Simulation summary

Measurements on MoCl3 (monoclinic) find a density of 3.74 g/cm³ (298 K). We ran r2SCAN on MoCl3 (space group Pmmn) and found that its ρ_calc is 3.14 g/cm³, its energy above the lowest-energy combination of other phases is -75 meV per atom and its cohesive energy (E_coh) is 3.59 eV/atom.
When AgF2 (Pbca) is measured, the density is 5.942 g/cm³ (293 K). When AgF2 (space group C2) is calculated with r2SCAN, the ρ_calc is 5.63 g/cm³ and the cohesive energy (E_coh) is 2.82 eV/atom.
We ran r2SCAN on In6WO12 (space group R-3) and found that its ρ_calc is 7.55 g/cm³, its energy above the lowest-energy combination of other phases is 7 meV per atom and its cohesive energy (E_coh) is 4.91 eV/atom.
We ran PBE on CaBrCl (space group Cmmm) and found that its ρ_calc is 2.71 g/cm³ and its cohesive energy (E_coh) is 3.82 eV/atom.
When Heusler ThAu2In is calculated with PBEsol, the ρ_calc is 13.91 g/cm³ and the DOS at the Fermi level is 0.51 per eV per atom.
We ran r2SCAN on MnNiPdZn2 (space group P2/m) and found that its ρ_calc is 8.85 g/cm³, its energy above the lowest-energy combination of other phases is 42 meV per atom, its cohesive energy (E_coh) is 3.33 eV/atom and its DOS at the Fermi level is 0.31 per eV per atom.
We ran r2SCAN on RbHfTe3 (space group P63/mmc) and found that its ρ_calc is 5.93 g/cm³, its energy above the lowest-energy combination of other phases is 56 meV per atom, its cohesive energy (E_coh) is 3.75 eV/atom and its DOS at the Fermi level is 0.74 per eV per atom.
We ran r2SCAN+rVV10 on CsPS3 (space group R3) and found that its ρ_calc is 2.70 g/cm³, its energy above the lowest-energy combination of other phases is 61 meV per atom and its cohesive energy (E_coh) is 3.50 eV/atom.
We ran PBE on BaB2O3F2 (space group P21) and found that its ρ_calc is 4.49 g/cm³, its energy above the lowest-energy combination of other phases is 0 meV per atom and its cohesive energy (E_coh) is 6.21 eV/atom.
We ran r2SCAN on MnNiIr2 (space group P4/mmm) and found that its ρ_calc is 15.97 g/cm³, its energy above the lowest-energy combination of other phases is 72 meV per atom, its cohesive energy (E_coh) is 5.71 eV/atom and its DOS at the Fermi level is 1.11 per eV per atom.
We ran PBE on Ti2Al5Si (space group P4/mmm) and found that its ρ_calc is 3.46 g/cm³, its energy above the lowest-energy combination of other phases is 16 meV per atom, its cohesive energy (E_coh) is 4.44 eV/atom and its DOS at the Fermi level is 0.31 per eV per atom.
We ran PBE on LiRuF6 (space group R-3) and found that its ρ_calc is 3.22 g/cm³, its energy above the lowest-energy combination of other phases is -92 meV per atom and its cohesive energy (E_coh) is 4.03 eV/atom.
When HgCl2 (Pnma) is measured, the density is 5.6 g/cm³ and the cohesive energy is 1.84 eV per atom (heats of formation). When HgCl2 (space group Pnma) is calculated with r2SCAN+rVV10, the ρ_calc is 5.70 g/cm³ and the cohesive energy (E_coh) is 1.97 eV/atom.
Experimentally, BeF2 (amorphous) has a density of 1.986 g/cm³ (298 K). When α-quartz-type BeF2 is calculated with r2SCAN+U, the ρ_calc is 2.40 g/cm³.
We ran r2SCAN+rVV10 on AgBiTeBr2 (space group Cmcm) and found that its ρ_calc is 6.86 g/cm³, its energy above the lowest-energy combination of other phases is 48 meV per atom and its cohesive energy (E_coh) is 2.70 eV/atom.
We ran r2SCAN+rVV10 on K2CuAs (space group Cmcm) and found that its ρ_calc is 3.32 g/cm³, its energy above the lowest-energy combination of other phases is -27 meV per atom and its cohesive energy (E_coh) is 2.70 eV/atom.